Compound; Case; Method; Remark; Result
amorphous mixed oxide of indium, gallium and zinc in the atomic proportions 1:3:6; "O atom (bonded to 1 In, 1 Ga and 1 Zn; 2.90 Å from the defect) at an O vacancy (charge 0; the missing O was bonded to 1 In, 1 Ga and 2 Zn; nearest metals Zn at 1.6 Å, Zn at 1.7 Å, In at 2.2 Å, Ga at 2.4 Å and Zn at 2.8 Å)"; LAK on r2SCAN geometries; "such values missed their lab check; a learned potential made the glass"; NQCC C_Q for ¹⁷O 5.29 MHz
amorphous mixed oxide of indium, gallium and zinc in the atomic proportions 3:2:1; "O atom (bonded to 1 In and 2 Ga; 3.47 Å from the defect) at an O vacancy (charge +2; the missing O was bonded to 1 In and 2 Ga; nearest metals In at 2.2 Å, Ga at 2.4 Å, Ga at 3.2 Å, In at 3.7 Å and Ga at 3.8 Å)"; DFT (r2SCAN); "such values missed their lab check; a learned potential made the glass"; "NQCC C_Q for ¹⁷O 5.29 MHz; quadrupole asymmetry parameter η 0.39"
amorphous mixed oxide of indium, gallium and zinc in the atomic proportions 1:4:1; "O atom (bonded to 3 Ga; 2.88 Å from the defect) at interstitial H (charge +1; as a hydroxyl; nearest metals Ga at 2.4 Å, Ga at 2.4 Å, Ga at 2.8 Å, Zn at 2.9 Å and Ga at 3.0 Å)"; LAK on r2SCAN geometries; "such values missed their lab check; a learned potential made the glass"; NQCC C_Q for ¹⁷O 5.56 MHz
amorphous indium gallium oxide with an atomic In:Ga ratio of 1:5; "O atom (bonded to 1 In and 2 Ga; 3.09 Å from the defect) at an O vacancy holding two H (charge 0; as two H on metals; the missing O was bonded to 3 Ga; nearest metals Ga at 1.9 Å, Ga at 1.9 Å, Ga at 2.1 Å, Ga at 3.1 Å and Ga at 3.6 Å)"; DFT (r2SCAN); "such values missed their lab check; a learned potential made the glass"; "NQCC C_Q for ¹⁷O 4.69 MHz; quadrupole asymmetry parameter η 0.39"
amorphous Ga-Zn oxide (Ga:Zn = 1:1); "O atom (bonded to 1 Ga and 3 Zn; 3.46 Å from the defect) at an O vacancy holding one H (charge -1; as H on metal; the missing O was bonded to 1 Ga and 3 Zn; nearest metals Zn at 1.7 Å, Ga at 1.7 Å, Zn at 1.8 Å, Zn at 2.1 Å and Zn at 3.7 Å)"; DFT (r2SCAN); "such values missed their lab check; a learned potential made the glass; it may ionize in a larger cell; metals trap two of the electrons"; "NQCC C_Q for ¹⁷O -1.81 MHz; quadrupole asymmetry parameter η 0.72"
amorphous gallium zinc oxide with an atomic Ga:Zn ratio of 5:1; O atom (bonded to 3 Ga and 1 Zn at 1.88 to 2.35 Å), defect-free, quenched sample 7; LAK on r2SCAN geometries; "such values missed their lab check; a learned potential made the glass"; NQCC C_Q for ¹⁷O 4.04 MHz
amorphous Ga-Zn oxide (Ga:Zn = 2:1); "O atom (bonded to 2 Ga and 1 Zn; 2.41 Å from the defect) at interstitial H (charge +1; as a hydroxyl; nearest metals Ga at 2.3 Å, Ga at 2.5 Å, Ga at 2.5 Å, Ga at 2.7 Å and Zn at 2.8 Å)"; LAK on r2SCAN geometries; "such values missed their lab check; a learned potential made the glass; includes a lasting rearrangement of the glass"; NQCC C_Q for ¹⁷O 5.03 MHz
amorphous In-Ga oxide (In:Ga = 2:1); "O atom (bonded to 2 In and 1 Ga; 2.30 Å from the defect) at interstitial H (charge -1; as H on metal; nearest metals Ga at 1.7 Å, In at 1.9 Å, Ga at 3.0 Å, In at 3.2 Å and In at 3.4 Å)"; LAK on r2SCAN geometries; "such values missed their lab check; a learned potential made the glass; the structure isn't a minimum in HSE06; usually not the lowest form at this charge"; NQCC C_Q for ¹⁷O 5.69 MHz